Calculated properties

## niobium disilicide (NbSi2) (space group P6222), one H atom captured by the Nb monovacancy, H coordination: 2 Si + 1 Nb
r2SCAN+rVV10 on rescaled r2SCAN geometries results
remark: not checked against measurements
binding energy of interstitial hydrogen to the vacancy excluding ZPE (positive for attraction): 0.50 eV
vacancy trap binding energy for the hydrogen interstitial (attraction positive, r2SCAN ZPVE included): 0.52 eV